Simulation summary

Within PBE+rVV10L, Pb2GeSi5 in Cm (remark: doubtful) is found to have an average DOS within approximately ±0.2 eV of the Fermi level of 0.099 states/eV per atom. In the lab, NiAl3 (ε, Pnma) shows a formation enthalpy of -152 kJ/mol (298 K). NiAl₃ in No. 12 was studied in DFT (PBE) (remark: doubtful: it includes the strain energy of another functional's geometry), where its ΔHf equals -0.23 eV atom⁻¹. Within DFT (PBE), Ge₂CO₆ in No. 5 is found to have a volume of 11.7 Å^3/atom. ordered In₀.₅Ga₀.₅N in No. 156 was studied in PET-OMat-S (machine-learned potential), where its polycrystalline shear modulus in the Voigt-Reuss-Hill approximation equals 76.68 GPa, its polycrystalline Young's modulus (Hill) equals 193.8 GPa, its elastic constant C11 equals 241.0 GPa, its elastic constant C12 equals 86.81 GPa, its elastic constant C13 equals 72.78 GPa and its elastic constant C33 equals 285.3 GPa.